Computed values

| Crystal | Space group | System | Functional | Remark | Result |
|---|---|---|---|---|---|
| wurtzite gallium nitride | No. 186 | defect pair of Fe on the Ga site and Si on the Ga site, charge +1, spin 5/2, about C1 symmetry, nucleus: N with 3 Ga at 1.94 to 1.96 Å and 1 Fe at 1.96 Å, 1.96 Å from the atom with the most spin | PBEsol on HSE06 geometries | - | ¹⁴N isotropic hyperfine coupling constant 4.58 MHz; dipolar hyperfine coupling T of ¹⁴N (A∥ = A_iso + 2T) 0.95 MHz; ¹⁴N quadrupole coupling constant e²qQ/h -0.73 MHz; integrated spin magnetization in the atom's Voronoi volume 0.213 electrons |
| P42/nmc tetragonal HfO₂, La on 6.25% of cation sites, compensating O vacancies on 1.56% of O sites | - | coherent with the (001) plane of the polar phase at 0% biaxial strain, in its own most stable orientation, one SQS supercell (Hf₃₀La₂O₆₃) | GGA-PBEsol | not checked against measurements; the tetragonal cell is distorted, and is tetragonal only on average | ε_∞ (mean) 5.11 |
| wurtzite zinc oxide | No. 186 | defect pair of Cu on the Zn site and an O monovacancy, spin state with total moment 0 μB for defect charge +1 and 1 μB for defect charge 0 | HSE | a lower electronic state was found; one charge is never the lowest (negative U); one vibration describes it poorly; from an extrapolated curve; such values missed their lab check | Huang–Rhys factor S for relaxation in charge state 0 from the geometry of charge state +1 65 |
| a-InGaZnO (In:Ga:Zn = 2:1:3) | - | In atom (with a share of the trapped electrons; neighbours O at 2.08, 2.30, 2.30, 2.37 and 2.51 Å; nearest metal In at 2.72 Å; 4.16 Å from the defect) at interstitial H (charge -1; as a hydroxyl; nearest metals Ga at 2.3 Å, Zn at 2.6 Å, Ga at 2.6 Å, In at 2.8 Å and In at 2.8 Å) | r2SCAN ΔSCF | not checked against measurements; a learned potential made the glass; metals trap two of the electrons, and in HSE06 such forms are almost never as stable as charge +1; includes a lasting rearrangement of the glass; without the cell's charged background, about 0.2 eV higher per unit of positive charge | E_B(In 3d) − ⟨E_B(In 3d, defect-free film)⟩ -0.30 eV |
| (2×1) Si(100) with one hydrogen atom chemisorbed on each atom of the surface dimers | - | etch step (*Si)2(*SiH)SnH + H2O2(g) → (*Si)(*SiH)SnH(OH) + *Si(OH) (H2O2 breaking the Sn-Si back bond; Sn in place of the reacting Si atom), 1.18 nm² surface cell | r2SCAN+rVV10 | this method missed its lab check on barriers; a lower path may exist; its electronic state is in doubt; the saddle may be that of another motion | E_a (from the adsorbed state) 0.93 eV; relative TS energy (separated reactants = 0) 0.60 eV; ΔE‡_rev 4.46 eV; overall energy barrier (largest rise from any state to a later one) 0.93 eV |
| amorphous gallium-zinc oxide (5:1 Ga:Zn) | - | Ga atom (with a share of the trapped electrons; neighbours O at 1.90, 1.91, 1.97 and 2.34 Å; nearest metal Ga at 2.65 Å; 1.53 Å from the defect) at an O vacancy (charge 0; the missing O was bonded to 3 Ga; nearest metals Ga at 1.5 Å, Ga at 1.6 Å, Ga at 2.2 Å, Ga at 3.1 Å and Zn at 3.5 Å) | HSE06 ΔSCF on r2SCAN geometries | not checked against measurements; a learned potential made the glass | E_B(Ga 2p) − ⟨E_B(Ga 2p, defect-free film)⟩ -0.30 eV |
| amorphous gallium-zinc oxide (1:1 Ga:Zn) | - | Ga atom (bonded to 4 O at 1.79 to 1.94 Å), non-defective cell, melt-quench realization 6 | r2SCAN with semicore states | such values missed their lab check; a learned potential made the glass | ⁷¹Ga quadrupole coupling C_Q (eQV_zz/h) 18.8 MHz |
| fluorinated monoclinic ZrO₂(1̄11) surface at a F coverage of 18.0 nm⁻² | - | ligand transfer F* + AlCl2(CH3) → Cl* + AlFCl(CH3), which hands Cl to a top Zr atom (originally bonded to 5 F and 3 O), 1.33 nm² surface cell | r2SCAN+rVV10 | the starting site has a lower form; the surface is metastable, as it has a lower form | change in zero-point energy from the adsorbed state to the transition state -0.01 eV; zero-point vibrational energy correction to the TS energy, with separated reactants as the zero of energy 0.03 eV; ZPE correction to E_ads before reaction 0.05 eV; reaction ZPE change, ΔZPE_rxn (separated products minus separated reactants) 0.00 eV |
| 8-formula-unit perovskite CaTiO₃ cell containing 2 K substituted for Ca and 1 vacant O site | - | configuration: lowest-energy found, stress: none, space group: Pm, axes: pseudocubic (a ≤ b ≤ c) | DFT-LDA | not checked against measurements | a-axis length 3.783 angstrom; unit-cell dimension b 3.793 angstrom; unit-cell dimension c 3.797 angstrom; volume per f.u. 54.48 Å³ |
| transition state of the gas-phase ligand exchange Rh(Me-amd)(CO)2 + SiH2Cl2 → RhCl(CO)2 + SiH2ClN(C(CH3)(NCH3))(CH3) | - | singlet path; Me-amd: N,N'-dimethylacetamidinate | ωB97X-D3(BJ) | - | length of the breaking Rh–N bond 2.08 angstrom; Mayer bond order of the scissile rhodium–nitrogen bond 0.64; length of the breaking Si–Cl bond 2.19 angstrom; Mayer bond order of the scissile silicon–chlorine bond 0.93; bond-forming Rh···Cl distance 3.21 angstrom; forming-bond Rh-Cl Mayer BO 0.13 |
| SiH3Cl adsorbed on Ru/Si-terminated CsCl-type RuSi(110) precovered with 2.1 tmm per nm² | - | 0.97 nm² cell, tmm: trimethylenemethane | rev-vdW-DF2 | it may split as it lands | nearest surface Ru distance from adsorbate Si 2.39 angstrom; shortest Si(adsorbate)–Si(surface) bond length 2.84 angstrom; nearest surface Ru distance from adsorbate H 1.67 angstrom; length of the longest Si-H bond within the adsorbed species 1.88 angstrom; intramolecular Si–Cl bond length of the adsorbed species 2.11 angstrom |
| wurtzite CdS (P63mc) with an Ga-for-Cd substitution level of 2.78%, 5.5×10²⁰ per cm³ | - | periodic doping, neutral charge state, lattice vectors held at pristine r2SCAN+rVV10 values, SOC off | HSE06 on r2SCAN geometries | this method missed its lab check | E_F − E_VBM 3.053 eV; blue shift of the absorption edge 0.987 eV; electron optical effective mass 0.356 m_0; ħω_p 1.47 eV |
| the aqueous conversion of [TiO(C2H4O2)2(H2O)3]²⁺ (distorted octahedral, singlet, ligand bound by 2 carboxyl O, protonated at carboxyl O ×2) to [Ti(C2H3O2)(C2H4O2)(OH)(H2O)3]²⁺ (octahedral, singlet, ligand bound by 2 carboxyl O, protonated at carboxyl O) | - | balanced by liquid water; ligand, in any protonation state: acetate | LC-ωPBE-D3(BJ)/SMD//B3LYP-D4 with no outer waters | not checked against measurements | ΔG°(25 °C) 19.9 kJ/mol |
| Ru(0001) covered by a quarter monolayer of hcp-hollow O in a (2×2) structure | - | band of the antisymmetric Ti-N stretch of N bonded to two C and Ti (mixed with the rock of CH3 bonded to N; one mode per cell) at the reacting site after the step Ti(NMe2)4 → Ti(NMe2)3* + NMe2*, cell area 1.0 nm² | r2SCAN+rVV10 | not checked against measurements; the product may have lower forms | surface-normal component of the infrared intensity per cell 2.3 km/mol |
| rock salt Al0.67Sc0.33N with As on 2.08% of the anion sites | - | fully relaxed Al₃₂Sc₁₆N₄₇As supercell, one special quasi-random structure | HSE06 on r2SCAN+rVV10 geometries | not checked against measurements | valence-band maximum relative to that of the wurtzite phase, aligned at the anions 0.68 eV; lowest unoccupied level relative to that of the wurtzite phase, aligned at the anions -0.71 eV |
| bare AlN(10-10) | - | C atom (bonded to 3 H and C; one of 4 alike) of intact adsorbed Hf(NEtMe)4, coverage 0.59 per nm² | HSE06 ΔSCF on r2SCAN+rVV10 geometries | not checked against measurements; partly dissociated, with a bond stretched by over 18%; at best metastable, as a reacted form is lower | C 1s core-level shift vs. C bound to 3 H and another C in gas-phase TEMAH -0.25 eV |
| dititanium nitride | No. 136 | (1 0 0) facet, anti-rutile-type structure, 19.7 Å slab, relaxed in the 1×1 cell, cut between atomic planes 0.46 Å apart, with Ti outermost on both sides, for the N atom 0.64 Å below the outermost atom | r²SCAN | r2SCAN probably overstates the clean faces' magnetism | outward displacement from the ideal bulk position 0.16 angstrom; magnitude of the lateral shift from the unrelaxed bulk position 0.00 angstrom; QTAIM atomic charge -1.88 e; shortest nitrogen-titanium distance 1.988 angstrom; on-site magnetic moment m 0.05 μ_B |
| substitutional Sb at a top-layer Si site of the Si/Ti-terminated TiSi(210) surface | - | cell axes ordered b < c < a | RPBE on rescaled rev-vdW-DF2 geometries | the same calculation in rev-vdW-DF2 missed its lab check on pure metals | E_subst for Sb replacing Si, with μ(Sb) = E(SbH₃, gas) − (3/2)E(H₂, gas) and μ(Si) = E(solid Si) per atom -1.41 eV; energy of the impurity at this site relative to the same kind of site 5.0 Å deep (negative means more stable here) -2.33 eV |
| a-SiO₂ terminated by OH at an areal density of 4.1 nm⁻² | - | band of the O-C stretch of CH3 bonded to O (mixed with the Si-O stretch of O bonded to C and Si; the higher in wavenumber of 2 such; one mode per cell) at the reacting site after the step O-H* + SiPh(OMe)3 → O-SiPh(OMe)2* + MeOH, cell area 1.5 nm² | r2SCAN+rVV10 | one small patch, and a learned potential made the glass; the product may have lower forms | average length of the bonds undergoing the stretching vibration 1.426 angstrom; Cartesian spring constant between the bonded atoms along the internuclear axis 20.6 eV/Å²; contribution of the assigned motion to the band 69 % |
| mono(acetylacetonate) fragment Al(acac) on Rh(100) | - | acac: acetylacetonate | rev-vdW-DF2 | - | nearest surface Rh distance from adsorbate Al 2.44 angstrom; nearest surface Rh distance from adsorbate C 2.18 angstrom; nearest surface Rh distance from adsorbate O 2.02 angstrom; longest intra-adsorbate C-C bond length 1.51 angstrom; length of the longest C-O bond within the adsorbed species 1.39 angstrom; intramolecular Al–C bond length of the adsorbed species 2.47 angstrom |
| silicon dangling bond back-bonded to three silicon atoms near the interface of HfO₂ with Si(001) | - | 0.6 Å into the Si from interface 1, the upper (001) face of Si against HfO2, total charge 0, reaction: Si-H + NH3 → Si-NH2 + H2 | RPBE | one path at one site in one model; the bonds that change differ from those named; not checked against measurements | activation energy of the forward reaction 0.37 eV; activation energy for the reverse reaction, E_a,r 0.50 eV; energy of the final state relative to the initial state -0.13 eV |
| breaking of the Si-C bond in a cluster model of SiC or SiCO, SiF₃-CH₂CH₂SiH₃, through acid hydrolysis with H₃O⁺ in water | - | 3 additional explicit water molecules, 1 M etchant, associative mechanism | PBE0-D3(BJ)/SMD//B3LYP-D4 | this method missed its lab check; in ωB97M-V/SMD it lies below a neighboring minimum, so is no barrier from that side; probably too high, as the hydronium must stay beside the bond | Gibbs free energy of the first transition state (Si-O bond formation) relative to the separated reactants at 25 °C 64.3 kJ/mol |
| reaction TiCpCl3* → TiCpCl2* + Cl* on Si-terminated C54-TiSi2(111) precovered with 7.3 CH3 per nm² | - | surface cell area 1.36 nm² | harmonic transition-state theory on optB88-vdW//rev-vdW-DF2 | the same calculation in rev-vdW-DF2 missed its lab check on clean surfaces' barriers; the surface itself rearranges; the layer rearranges into a lower form than its reference; the barrier may be too high, as the path starts above the reactants' lowest state; counts from the reactant's rearranged layer; the top may be too high, as its layer is in a higher form than the reactant's; may include a further rebuilding of the surface; may be too fast, as any rise to the separated fragments isn't counted | lg(k_fwd/s⁻¹) at 200 °C -0.5; lg(k_fwd/s⁻¹) at 300 °C 1.7; lg(k_fwd/s⁻¹) at 400 °C 3.3 |
| a-InGaZnO (In:Ga:Zn = 1:1:2) | - | Ga atom (neighbours O at 1.83, 1.84 and 1.85 Å; H at 1.63 Å; nearest metal Ga at 3.07 Å; 1.63 Å from the defect) at an O vacancy holding one H (charge +1; as H on metal; the missing O was bonded to 1 In, 1 Ga and 2 Zn; nearest metals Ga at 1.8 Å, Zn at 2.2 Å, In at 2.5 Å, Zn at 2.9 Å and Ga at 3.2 Å) | r²SCAN | not checked against measurements; a learned potential made the glass; without the cell's charged background, about 0.2 eV higher per unit of positive charge; with the core hole its sign may differ | initial-state contribution to the Ga 1s binding energy shift from the average over Ga atoms in the defect-free film 0.38 eV; initial-state Ga 1s core-level binding energy shift relative to the same atom in the defect-free structure 0.37 eV |
| cubic lanthanum oxide | No. 206 | W interstitial | r²SCAN | - | net atomic charge of W from Bader analysis, defect charge state 0 0.75 e |
| reaction MoCp(CO)(NO)* → Mo(CO)(NO)* + (Cp)* on Mo(111) | - | - | harmonic transition-state theory on r2SCAN+rVV10//rev-vdW-DF2 | the same calculation in rev-vdW-DF2 missed its lab check on barriers; DFT didn't follow the whole path | lg(k_fwd/s⁻¹) at 200 °C 1.6; lg(k_fwd/s⁻¹) at 300 °C 3.7; lg(k_fwd/s⁻¹) at 400 °C 5.1; log10 of the reverse reaction rate per site in s⁻¹ at unit coverages and 300 °C 2.2 |
| Pd₂In | No. 62 | monocrystalline with (001) top facet, current flow in the plane of that facet and normal to [010], zero surface specularity | r2SCAN + a Boltzmann size-effect model | not checked against measurements; its bulk resistivity comes from a calculation that missed its lab check | square-wire resistivity at 295 K and 5 nm linewidth 85.6 uOhm cm; square-wire resistivity at 295 K and 10 nm linewidth 54.5 uOhm cm; square-wire resistivity at 295 K and 20 nm linewidth 38.4 uOhm cm |
| gas-phase reaction [Mo(NH2)4]2 → 2 Mo(NH2)4 | - | - | CCSD(T)//PBE0-D3(BJ) | not checked against measurements; the program warned about an electronic state | dissociation enthalpy (T = 298 K) 284.5 kJ/mol |
| V_O–H pair near the SiO₂/GaN heterointerface on the polar faces | - | SiO₂/GaN interface #2 (N-polar, (0001̄)), 1.4 Å on the amorphous SiO₂ side | HISS | one site in one model; a metastable level in HSE06; the passivant doesn't stay bonded at the defect; a nearby site is lower; a lower state of another sort isn't counted; includes a wider rearrangement of the stack; the same calculation in HSE06 missed its lab check | (+3/+2) charge transition level above the VBM of GaN 2.81 eV |
| Ta₄N₅ | No. 87 | Sn on the Ta site | optB86b-vdW on r2SCAN geometries | not checked against measurements | solution energy of Sn relative to bulk Sn and bulk Ta 5.40 eV |
| Ti(CH₂)(CH₃)(ads) → Ti(CH₃)(ads) + CH₂(ads) on mixed-terminated (Si/Ti) Ti₅Si₃(0001) | - | - | r2SCAN+rVV10//rev-vdW-DF2 | the same calculation in rev-vdW-DF2 missed its lab check; run without spin, with rev-vdW-DF2's change with spin added; the program warned about an electronic state | activation energy from the adsorbed reactant 0.04 eV |
| Σ3 (111) symmetric tilt grain boundary about the [11̄0] axis in CsCl-type RuAl, with Ni substituting for Al | - | areal solute density 1.62 atoms/nm² | LDA + Landauer transport | the same calculation in r2SCAN missed its lab check on pure metals' clean boundaries; may not be converged; its magnetic state is unsure | specific resistance of the spin-up channel 3.49 fΩ m²; spin-down specific resistance 3.49 fΩ m² |